Calculated properties

When a surface Si atom (bonded to Si and 2 Ge, and to Ti of the adsorbate; 0.1 Å above the adsorbate-free surface's top heavy atom) beside the adsorbed product of the step Si-H* + Ti(NMe2)4 → Si-Ti(NMe2)3* + HNMe2 on Si0.5Ge0.5(100)(2×1) surface with one hydrogen atom bonded to each end of every dimer (θ = 0.82 nm⁻²) is calculated with r2SCAN+rVV10 (remark: one random arrangement of the alloy; the product may have lower forms), the bond length Si-Si is 2.39 Å, the shortest bond length Si-Ge is 2.43 Å, the longest bond length Si-Ge is 2.47 Å and the bond length Si-Ti (to the adsorbate) is 2.68 Å.